Simulation summary

At the optB88-vdW level, Na (Im$\bar{3}$m) shows a density of states within about 0.2 eV of the Fermi level of 0.428 states/eV per atom, a mean Fermi velocity of 11.35 10⁵ m/s, a shear modulus (Hill average) of 4.29 GPa, a Young's modulus (Hill average) of 11.22 GPa, an elastic constant C11 of 12.45 GPa and an elastic constant C12 of 8.42 GPa. In the lab, it shows a shear modulus of 2.53 GPa (bcc, 298 K), a Young's modulus of 6.8 GPa (bcc, 298 K), a C11 of 7.4 GPa (bcc, single crystal, 300 K, adiabatic) and a C12 of 6.3 GPa (cubic, single crystal, 298 K, adiabatic).
At the DFT-LDA level, ordered Zr$_{0.5}$Ti$_{0.5}$N (P$\bar{6}$m2) shows a density of states within about 0.2 eV of the Fermi level of 0.264 states/eV per atom.
According to DFT-LDA, Pb$_{2}$NiN$_{2}$ (I4/mmm) has a density of states within about 0.2 eV of the Fermi level of 0.691 states/eV per atom.
At the r2SCAN meta-GGA level, WMoSiN (Pmm2) (+1% axial strain in the [010] direction) shows a density of states within about 0.2 eV of the Fermi level of 0.400 states/eV per atom and a mean Fermi velocity of 3.798 10⁵ m/s.
At the DFT (PBEsol) level, Ti3Sn (Cmcm) (+2% uniaxial strain along [010], other dimensions held) shows a density of states within about 0.2 eV of the Fermi level of 0.941 states/eV per atom, an energy relative to the unstrained cell of 2.792 meV/atom and a uniaxial stress, positive in tension of 3.763 GPa.
According to DFT (PBEsol), Fe$_{2}$Co$_{3}$PtNi$_{2}$ (Pmmm) ((001) biaxial strain, ε = -2%) has a density of states within about 0.2 eV of the Fermi level of 0.844 states/eV per atom, a spin polarisation near the Fermi level of -53.00 %, a largest spin moment on one atom of 2.718 μB, an energy relative to the unstrained cell of 8.256 meV/atom and a mean in-plane stress, positive in tension of -5.813 GPa.
At the r2SCAN meta-GGA level, Zr$_{5}$C$_{2}$N$_{3}$ (R$\bar{3}$m) ((0001) biaxial strain, ε = -3%) shows a density of states within about 0.2 eV of the Fermi level of 0.241 states/eV per atom, an energy relative to the unstrained cell of 39.05 meV/atom and a mean in-plane stress, positive in tension of -17.06 GPa.
According to DFT (PBEsol), HgZn$_{2}$Sn (F$\bar{4}$3m) (P = 2 GPa) (remark: doubtful) has a density of states within about 0.2 eV of the Fermi level of 0.371 states/eV per atom.
According to DFT (PBEsol), a two-dimensional structure of TiSnSe$_{4}$ (under an in-plane biaxial strain of -1.5%) has a density of states within about 0.2 eV of the Fermi level of 0.212 states/eV per atom.
At the PBE+SOC level, delta-WN (P-6m2) (-0.8% biaxial strain in the (0001) plane) shows a density of states within about 0.2 eV of the Fermi level of 0.519 states/eV per atom and a mean Fermi velocity of 6.728 10⁵ m/s.
At the AM05 level, PtZnSi (F-43m) (on the lattice of PtCdSi) shows a density of states within about 0.2 eV of the Fermi level of 0.459 states/eV per atom and a mean Fermi velocity of 8.806 10⁵ m/s.
According to DFT (PBEsol), HfSSe (P6$_{3}$mc) (remark: doubtful) has a density of states within about 0.2 eV of the Fermi level of 0.129 states/eV per atom.
According to PBE+D3(BJ), Au$_{2}$In$_{3}$Sb (R3m) ((0001) biaxial strain, ε = -2.25%) has a density of states within about 0.2 eV of the Fermi level of 0.374 states/eV per atom.
According to DFT (PBEsol), MgIn (Pm$\bar{3}$m) has a density of states within about 0.2 eV of the Fermi level of 0.407 states/eV per atom and a mean Fermi velocity of 14.51 10⁵ m/s.
At the LDA (VWN) level, VAuZn$_{2}$ (P4/mmm) shows a density of states within about 0.2 eV of the Fermi level of 0.607 states/eV per atom and a mean Fermi velocity of 3.900 10⁵ m/s.
According to vdW-DF-cx, Ta3VC4 (Pmmm) has a density of states within about 0.2 eV of the Fermi level of 0.396 states/eV per atom.
At the r2SCAN meta-GGA level, WV$_{3}$Si$_{2}$Ge$_{2}$ (Pm) shows a density of states within about 0.2 eV of the Fermi level of 0.584 states/eV per atom.
At the DFT (PBEsol) level, Mn$_{2}$Co$_{3}$Pt$_{3}$ (Pmm2) (keeping the Mn$_{2}$Co$_{3}$Ni$_{3}$ lattice) shows a density of states within about 0.2 eV of the Fermi level of 1.233 states/eV per atom, a spin polarisation near the Fermi level of 50.59 % and a largest spin moment on one atom of 2.179 μB.
At the DFT (PBEsol) level, Cd$_{3}$BiPAs$_{2}$ (P$\bar{6}$m2) (remark: doubtful) shows a density of states within about 0.2 eV of the Fermi level of 0.165 states/eV per atom.
At the DFT-LDA level, La$_{2}$Sb (I4/mmm) ((001) biaxial strain, ε = +1.6%) shows a density of states within about 0.2 eV of the Fermi level of 1.404 states/eV per atom.
According to r2SCAN meta-GGA, Ag$_{6}$InSn (P4/mmm) (under biaxial strain of -4.5% in the (001) plane, other dimensions fixed) has a density of states within about 0.2 eV of the Fermi level of 0.272 states/eV per atom.
According to DFT-LDA, SnSSe (R3m) has a density of states within about 0.2 eV of the Fermi level of 0.333 states/eV per atom and a mean Fermi velocity of 5.863 10⁵ m/s.
According to DFT-LDA, Cu$_{3}$PS$_{4}$ (Pm) (under biaxial strain of +1.6% in the (001) plane, other dimensions fixed) has a density of states within about 0.2 eV of the Fermi level of 0.380 states/eV per atom, an energy relative to the unstrained cell of 6.153 meV/atom and a mean in-plane stress, positive in tension of 3.535 GPa.
According to DFT (PBEsol), TaVSe$_{5}$ (I4mm) has a density of states within about 0.2 eV of the Fermi level of 0.670 states/eV per atom.